Calculated properties

When an inhibitor layer of butanethiol (bound by BuSH + NH2* → C4H9S* + NH3) on aminated monoclinic HfO2(001), with 3.8 bridging NH2 and 3.8 bridging OH per nm² (1.06 nm² cell) is calculated with rev-vdW-DF2//r2SCAN+rVV10 (remark: r2SCAN+rVV10 missed its lab check on layers' densities and losses; the slab has a lower form), the full-layer coverage, until sites run out or further molecules gain over 0.5 eV less than the first is 3.8 molecules per nm².

When an inhibitor layer of benzoic acid (bound by PhCOOH → C7H5O2* + ½ H2) on Cu(111) (clean surface) (supercell area of 1.48 nm²) is calculated with r2SCAN+rVV10 (remark: this method missed its lab check on layers' densities and losses), the full-layer coverage, until sites run out or further molecules gain over 0.6 eV less than the first is 5.4 molecules per nm².